* niobium telluride NbTe₃ (Cmcm, no. 63): vdW-DF-cx enthalpy of formation -0.40 eV/atom
* MnFeB2 (Amm2): r2SCAN meta-GGA enthalpy of formation -0.39 eV/atom